- non-crystalline Al2O3 carrying 7.2 OH per nm² of surface, C atom (bonded to O and 3 C) of intact adsorbed tBuOH, surface coverage 0.90 nm⁻²: HSE06 ΔSCF on r²SCAN+rVV10 geometries (remark: not checked against measurements; one small patch, and a learned potential made the glass; the surface is metastable, as it has a lower form) core-level C 1s binding-energy shift (relative to C bonded to O and 3 C in gaseous tBuOH) 0.67 eV
- hydroxylated bixbyite In2O3(111) (3.4 bridging OH nm⁻²), reaction O-GaMe2* + H2O → O-GaMe(OH)* + CH4 (co-reactant's ligand exchange; following O-H* + GaMe3 → O-GaMe2* + CH4; the grafted Ga is bonded to one O and one OH of the surface), surface supercell of 1.78 nm²: transition-state theory on RPBE//r²SCAN+rVV10 (remark: r2SCAN+rVV10 missed its lab check on barriers; the barrier may be largely the molecule's release from another site) log10 of the rate of crossing the barrier in s⁻¹ (from the gas at 1 Torr, per free site, 200 °C) -4.1, log10 of the rate of crossing the barrier in s⁻¹ (from the gas at 1 Torr, per free site, 300 °C) -2.9, log10 of the rate of crossing the barrier in s⁻¹ (from the gas at 1 Torr, per free site, 400 °C) -2.1, log10 of the rate constant of crossing the barrier in s⁻¹ (from the adsorbed state, 100 °C) 0.8, log10 of the rate constant of crossing the barrier in s⁻¹ (from the adsorbed state, 200 °C) 3.6, log10 of the rate constant of crossing the barrier in s⁻¹ (from the adsorbed state, 300 °C) 5.4
- gas-phase ligand-exchange reaction IrF6 + SiH2Cl2 → IrClF5 + SiH2ClF: ωB97X-D3(BJ) transition-state entropy at 298 K and 1 bar (relative to the separated reactants, quartet path, step 2 of 2) -119.0 J/(mol K), zero-point contribution to the transition-state enthalpy (relative to the separated reactants, quartet path, step 2 of 2) -1.5 kJ/mol
- isolated system of one neutral iridium atom and one neutral thallium atom, lowest-energy electronic solution found, head-on encounter, energy as ECM: scalar-relativistic LDA (remark: not checked against measurements) distance of closest approach (at 300 eV) 1.037 Å, distance of closest approach (at 1000 eV) 0.791 Å, distance of closest approach (at 3000 eV) 0.596 Å
- interstitial H near the monoclinic HfO2(001)/amorphous SiO2 interface, host a-SiO2, depth from interface 2: 3.4 Å, bonded neighbors: 1 O at q = +1, 1 Si at q = -1: TASK (remark: one site in one model; its depth differs with its charge; the same calculation in HSE06 missed its lab check) transition level above valence band of monoclinic HfO2 (+1/-1) 3.60 eV
- gas-phase ligand-exchange reaction TaI5 + Zn(C2H5)2 → Ta(C2H5)I4 + Zn(C2H5)I: r²SCAN-D4//ωB97X-D3(BJ) (remark: not checked against measurements) reaction enthalpy at 298 K -62.7 kJ/mol
- bare NiAl(110) surface, C atom (bonded to 2 C and N) of intact adsorbed aniline, surface coverage 1.08 nm⁻²: r²SCAN+rVV10 bond length C-C 1.39 Å, bond length C-N 1.43 Å, height above the adsorbate-free surface's top heavy atom 2.9 Å
- bare W(110) versus amorphous SiO2 with 4.1 OH per nm², initial uptake of (cyclopentadienyl)tris(dimethylamido)hafnium after the inhibitor C6H6 (100 Pa; a full layer wherever it stays), precursor at 10 Pa: transition-state theory on r²SCAN+rVV10 (no better than guessing on published processes) (remark: this method missed its lab check on sticking probabilities; first steps on ideal surfaces, not a film's selectivity; one patch of a glass that a learned potential made; the slab has a lower form; this approach missed its lab check on selectivity; uptake on W(110) is rough) log10 of the uptake rate on W(110) over that on SiO2 (150 °C) -18.0, log10 of the uptake rate on W(110) over that on SiO2 (250 °C) -16.7, log10 of the uptake rate on W(110) over that on SiO2 (350 °C) -15.8
- reaction Sc(CH3CH(CH2)CH3)Cp2* → ScCp2* + CH3CH(CH2)CH3* on Al/Sc-terminated Al3Sc(111): harmonic transition-state theory on rev-vdW-DF2 (remark: this method missed its lab check on barriers) log10 of the backward rate constant in s⁻¹ (300 °C, per site at unit coverages) 5.3
- an isolated pair of neutral As and Rb atoms, lowest electronic state found, head-on collision, by centre-of-mass energy: scalar-relativistic CCSD(T) (remark: not checked against measurements) distance of closest approach (at 1000 eV) 0.616 Å, distance of closest approach (at 3000 eV) 0.4308 Å
- non-crystalline HfO2 with 6.7 surface OH groups per square nanometer, inhibitor layer of isopropanol (bound by iPrOH + OH* → C3H7O* + H2O), supercell area of 1.19 nm²: optB88-vdW//r²SCAN+rVV10 (remark: r2SCAN+rVV10 missed its lab check on layers' densities and losses; one patch of a glass that a learned potential made; the full layer is unfavourable at 200 °C and 100 Pa) saturation coverage (until sites run out or further molecules gain over 0.7 eV less than the first) 5.0 molecules per nm²
- gaseous MoCl5(SMe2), name: pentachloro(dimethyl sulfide)molybdenum: PBE0-D3(BJ)//ωB97X-D3(BJ) (remark: not checked against measurements; a ground state's spin is unsure) adiabatic ionization energy 8.48 eV
- In-Zn-O in the amorphous phase (In:Zn at. ratio 1:1), O atom (bonded to 2 In and 2 Zn; 2.70 Å from the defect) (the lower in coupling of 2 such) at an O vacancy holding one H (charge -1; as H on metal; the missing O was bonded to 3 In and 1 Zn; nearest metals In at 1.7 Å, In at 2.3 Å, In at 2.5 Å, In at 2.5 Å and Zn at 3.5 Å): r²SCAN (remark: such values missed their lab check; a learned potential made the glass; it may ionize in a larger cell; metals trap two of the electrons, and in HSE06 such forms are almost never as stable as charge +1) quadrupole coupling C_Q of ¹⁷O -1.99 MHz, field-gradient asymmetry η 0.67
- (101) surface of α-cristobalite SiO2 with 4.9 Q³ silanols/nm², band of the antisymmetric Si-O stretch of O bonded to two Si (one mode per cell) at the reacting site after the step O-H* + Si(nPr)Cl3 → O-SiCl3* + C3H8, simulation cell of 1.6 nm²: PBEsol (remark: not checked against measurements; the product may have lower forms) infrared intensity (per cell, field normal to the surface) 340 km/mol
- sinoite (disilicon dinitride oxide), substitutional lead impurity at the silicon site: DD-RSH-CAM (remark: spin-orbit coupling matters here, and is left out; the host's gap may be too wide) transition level above valence band (+4/+1) 0.38 eV, transition level below conduction band (+4/+1) 7.73 eV, transition level above valence band (+1/0) 0.87 eV, transition level below conduction band (+1/0) 7.24 eV, transition level above valence band (0/-2) 4.93 eV, transition level below conduction band (0/-2) 3.18 eV
- SiF2(ads) on the mixed Si–Ti termination of C54-TiSi2(131) (unit cell edges a < b < c): rev-vdW-DF2 zero-point energy change on adsorption 0.05 eV, net Bader charge on the adsorbate -0.52 e, work function change on adsorption (one adsorbate per 1.11 nm²) 0.46 eV, highest harmonic wavenumber of the adsorbate 806 cm-1